Computed values

DFT-r2SCAN run on missing O atom with N added, near the boundary of amorphous SiO2 on amorphous InGaZnO4, 0.8 angstroms inside the InGaZnO4 (amorphous) from interface 1 (remark: one site in one model; a lower structure may be missing; includes a wider rearrangement of the stack; not checked against measurements) finished: E_bind of N (isolated-atom reference, positive = stable against loss of the atom), same charge +2 with and without the atom = 2.68 eV